First-principles data

With r²SCAN, we obtain for a (10-11) slab of lithium strontium phosphide (LiSrP) (space group P6₃/mmc) an ionization potential of 2.56 eV.
Calculations on lanthanum scandium oxide (La₃ScO₆) (space group Ia-3) (spin-unpolarized) with r²SCAN yield a volume of 16.6 Å³ per atom.